amorphous In-Ga-Zn oxide (In:Ga:Zn = 2:1:1), O atom (bonded to 4 In; 3.77 Å from the defect) at interstitial H (charge +1; as a hydroxyl; nearest metals Zn at 2.4 Å, Ga at 2.5 Å, In at 2.6 Å, In at 2.7 Å and In at 2.7 Å) | DFT-r2SCAN (remark: such values missed their lab check; a learned potential made the glass) | electric quadrupole coupling constant C_Q of the O-17 nucleus -2.59 MHz | quadrupolar asymmetry 0.22